First-principles data

crystal, system, theory, remark, result
bare Cu(111) surface, "reaction triazole → C2H2N3* + H* (by C-H scission; triazole = 1,2,4-triazole), 0.88 nm² cell", r2SCAN+rVV10, -, C-H distance at the transition state (a bond that the reaction breaks) 1.47 Å; lower bound on the transition state's imaginary frequency 1068 cm-1
bare C54-phase TiSi2(001), "reaction EtOH → C2H5O* + H* (by C-H scission, with further changes of bonds; EtOH = ethanol), 1.57 nm² cell", r2SCAN+rVV10, the slab has a lower form, C-H distance at the transition state (a bond that the reaction breaks) 1.61 Å; lower bound on the transition state's imaginary frequency 751 cm-1
otherwise H-covered 4H-SiC(000-1) with bilayer steps, "reaction CH3* + H* → CH4(g) (recombinative desorption) at an atom of a step's edge and a top atom bonded to it (Si-CH3 and C-H), 2.62 nm² cell", r2SCAN+rVV10, -, C-H distance at the transition state (a bond that the reaction forms) 1.33 Å; Si-C distance at the transition state (a bond that the reaction breaks) 2.15 Å; C-H distance at the transition state (a bond that the reaction breaks) 1.63 Å; lower bound on the transition state's imaginary frequency 1284 cm-1
H-terminated GaN(0001) apart from the reaction site, "reaction C2H5* + H* → C2H6(g) (recombinative desorption) at two neighbouring top atoms (Ga-C2H5 and Ga-H), H on three top atoms in four, 1.05 nm² cell", r2SCAN+rVV10, -, C-H distance at the transition state (a bond that the reaction forms) 1.36 Å; Ga-C distance at the transition state (a bond that the reaction breaks) 2.23 Å; Ga-H distance at the transition state (a bond that the reaction breaks) 1.91 Å; lower bound on the transition state's imaginary frequency 1036 cm-1
bare Ru(0001) surface, "reaction SiMe3(NMe2) → C5H14NSi* + H* (by C-H scission; SiMe3(NMe2) = (dimethylamino)trimethylsilane), 1.01 nm² cell", r2SCAN+rVV10, -, C-H distance at the transition state (a bond that the reaction breaks) 1.45 Å; lower bound on the transition state's imaginary frequency 879 cm-1; zero-point correction to the transition-state energy (relative to the separated reactants) -0.15 eV
bare W(110), "reaction SiMe3Cl → C3H8ClSi* + H* (by C-H scission; SiMe3Cl = chlorotrimethylsilane), 1.13 nm² cell", r2SCAN+rVV10, -, C-H distance at the transition state (a bond that the reaction breaks) 1.48 Å; lower bound on the transition state's imaginary frequency 1129 cm-1; zero-point correction to the transition-state energy (relative to the separated reactants) -0.17 eV
bare Mo(110) surface, "reaction benzotriazole → C6H4N3* + H* (by C-H scission), 1.12 nm² cell", r2SCAN+rVV10, -, C-H distance at the transition state (a bond that the reaction breaks) 1.59 Å; lower bound on the transition state's imaginary frequency 1182 cm-1
bare TiN(100), "reaction RuCp2 → C10H9Ru* + H* (by C-H scission, on the surface's metal atoms; RuCp2 = bis(cyclopentadienyl)ruthenium), 1.16 nm² cell", r2SCAN+rVV10, -, C-H distance at the transition state (a bond that the reaction breaks) 1.94 Å; lower bound on the transition state's imaginary frequency 140 cm-1; zero-point correction to the transition-state energy (relative to the separated reactants) -0.18 eV
H-terminated Si(111) except at the reaction site, "reaction CH3* + H* → CH4(g) (recombinative desorption) at two neighbouring top atoms (Si-CH3 and Ge-H), 1.15 nm² cell", r2SCAN+rVV10, -, C-H distance at the transition state (a bond that the reaction forms) 1.36 Å; Si-C distance at the transition state (a bond that the reaction breaks) 2.12 Å; Ge-H distance at the transition state (a bond that the reaction breaks) 1.99 Å; lower bound on the transition state's imaginary frequency 1202 cm-1